formula; space group; system; method; remark; formation energy [eV per atom]; experiment
HfZrO4; Pc; -; DFT (PBE); doubtful: it includes the strain energy of another functional's geometry; -3.52; -
Ta1 Ti1; #59; -; DFT (PBE); doubtful: it includes the strain energy of another functional's geometry; 0.12; -
W3ReSe8; Pmm2; -; PBE+D3(BJ); -; -0.44; -
Fe1 Pd1 Si2 Ti1; #119; -; r2SCAN meta-GGA; doubtful: it includes the strain energy of another functional's geometry; -0.37; -
6H-RbNiF3; -; -; PBE+U; -; -2.65; -
Nb1 O4 W1; #65; -; PW91; doubtful: it includes the strain energy of another functional's geometry; -2.25; -
Lu1 Sc1 Se8 Ta2; #8; -; PET-MAD-S 1.6 (machine-learned potential); -; -1.08; -
Ge2 Si1 Ta1; #156; -; PET-MAD-S 1.6 (machine-learned potential); -; 0.58; -
O6 Si2 Ti1; #21; -; DFT-LDA; -; -3.17; -
Fe9Pt2Pd; P4/mmm; -; DFT (PBE); -; -0.03; -
As2 Pd2 Sr1; #139; -; DFT (PBEsol); doubtful: it includes the strain energy of another functional's geometry; -0.77; -
CrO2; Pbcn; -; DFT (PBEsol); -; -1.97; CrO2 (P42/mnm): formation enthalpy -598 kJ/mol (298 K)
Br1 P1 W1; #187; -; PET-OMat-S (machine-learned potential); doubtful: it includes the strain energy of another functional's geometry; 0.25; -
As1 Br4 Li1; #12; -; PET-OMAD-S+D3(BJ) (machine-learned potential); -; -1.04; -
Cd1 Cl2; -; 2D slab; rSCAN; -; -1.36; -
In1 O3 Sc1; #12; -; rSCAN; -; -2.81; -
B1 Ca1 Fe1 O4; #37; -; PBE+U; -; -2.67; -
Ag1 In1 Na2 P2; #115; -; PW91; -; -0.26; -
As2 Ba1 Mo2; #139; -; optB88-vdW; -; -0.55; -
Be2 Cd2 S3 Te1; #156; -; MACE-MPA-0 (machine-learned potential); -; -0.58; -
O6 Pb1 Sr2 Ti1; #87; -; SevenNet-l3i5 (machine-learned potential); -; -2.40; -
MnCu6Fe2F18; P321; -; PBE+U; -; -2.12; -
AuAlMo2O8; P2; -; DFT (PBE); -; -1.76; -
ordered Si0.5Ge0.5; #194; -; DFT (PBEsol); doubtful: it includes the strain energy of another functional's geometry; 0.28; -
NbTiRu2O8; P2/m; -; DFT (PBEsol); -; -1.99; -
ordered Cd0.2Hg0.8Te; #119; -; RPBE; doubtful: it includes the strain energy of another functional's geometry; -0.14; -
Fe2 Ho2 Mg1; #127; -; DFT (PBE); -; -0.01; -
Cu1 Mg1 S2; #187; -; SevenNet-0 (machine-learned potential); doubtful: it includes the strain energy of another functional's geometry; -0.58; -
TiMo3Co8; P-4m2; -; DFT (PBEsol); -; -0.08; -
Cd1 Se2 Sn1; #99; -; rVV10; -; -0.25; -
ordered MgS0.8Se0.2; #160; -; MACE-MPA-0 (machine-learned potential); -; -1.38; -
NbTi3O8; C2/m; -; revPBE; -; -2.83; -